First-principles data

a-SiO2 (4.1 OH/nm²), reaction O-H* + SiMe3(OMe) → O-SiMe3* + MeOH (SiMe3(OMe) = methoxytrimethylsilane), slab cell with a surface area of 1.45 nm² by r²SCAN+rVV10 (remark: one patch of a glass that a learned potential made; the slab has a lower form) => H-O distance at the transition state (a bond that the reaction forms) 0.98 Å, Si-O distance at the transition state (a bond that the reaction forms) 2.12 Å, O-H distance at the transition state (a bond that the reaction breaks) 1.83 Å, Si-O distance at the transition state (a bond that the reaction breaks) 1.86 Å, lower bound on the transition state's imaginary frequency 124 cm-1, zero-point correction to the transition-state energy (relative to the separated reactants) 0.10 eV